Within r²SCAN, NaNi4H8 [C2/m, monoclinic] is found to have a cell volume per atom of 9.4 Å³ per atom.
Within HSE06 with independent particles, at long wavelengths, CuPt-ordered GaAlAs2 is found to have a Δn(ω→0) (IPA on HSE06 bands) of 0.008 and a long-wavelength refractive index (HSE06-IPA) of 2.97.
PbTaSe2 [P-6m2, hexagonal] was studied in r2SCAN+rVV10, where its ρ equals 9.90 g/cc, its signed distance to the hull of all other phases (positive above) equals 61 meV/atom, its E_coh equals 4.92 eV atom⁻¹ and its total DOS at the Fermi energy equals 0.36 per eV per atom.
A (110)-oriented surface of full-Heusler Fe2TiSi (spin-paired calculation) was studied in r2SCAN+rVV10, where its work function equals 4.51 eV.
spinel CdSc2Se4 was studied in HSE06, where its calculated bandgap equals 1.35 eV.
Ga2GeO5 [Pnnm] was studied in DD-r2SCANH with spin-orbit coupling, where its calculated bandgap equals 6.17 eV.
A (20-21)-oriented surface of MgRhP [P-62m, hexagonal] was studied in r²SCAN, where its work function equals 4.25 eV.
Ag2GaBS4 [I-4, tetragonal] was studied in HSE06, where its calculated smallest direct gap equals 2.93 eV, its ρ equals 4.67 g/cc and its signed distance to the hull of all other phases (positive above) equals 30 meV/atom.
Within r2SCAN+rVV10, a (301)-oriented surface of Pd3Ge [I4/mcm, tetragonal] is found to have a surface energy of 1.80 J/m^2.
Within r²SCAN, LaTaN3 [C2/m] is found to have a G of 62 GPa and a Young's modulus of 162 GPa.
Within Boltzmann equation in the hybrid HSE06, marcasite-type RuSb2 [Pnnm] is found to have a wave-like tunneling fraction of κL at 300 K from the Boltzmann transport equation with HSE06 of 0.22 %, a ratio of κL along the most conductive direction to that along the least conductive at 300 K (Boltzmann transport, HSE06) of 1.15, a HSE06 Boltzmann-transport lattice thermal conductivity κl along the poorest-conducting direction at 300 K of 26.59 W/m-K, a mean fractional phonon linewidth ⟨Γ/ω⟩ at T = 300 K from HSE06 of 0.3 % and an orientation-averaged phonon thermal conductivity at 300 K calculated with the HSE06 hybrid functional of 28.28 W/m-K.
half-Heusler MgNiSb (double counting: fixed, kelvin: 600, wavelength: 555) was studied in r2SCAN+DMFT at 600 K with no U on the anions and a fixed double counting, paramagnetic, from the conductivity under 0.5 eV, where its DMFT plasma frequency from the optical conductivity below 0.5 eV equals 5.45 eV.
Mg2SnSiAs4 [I-4] was studied in HSE06, where its calculated bandgap equals 1.90 eV.
Within r²SCAN, a (010)-oriented surface of Hf2BC [Cmcm, orthorhombic] is found to have a surface energy of 2.17 J/m^2.
In2BiP [I-42d, tetragonal] was studied in Meep, on r2SCAN+rVV10, where its wire-grid polarizer extinction ratio at 193 nm equals 12.2 dB and its transmission of the wire grid at 193 nm equals 28 %.
A (221)-oriented surface of Ti3Sn [Pm-3m, cubic] was studied in r2SCAN+rVV10, where its work function equals 4.01 eV.